DFT results

With DFT (r2SCAN), we obtain for Rb2SnO2 (space group P212121) an E_form of -1.52 eV atom⁻¹.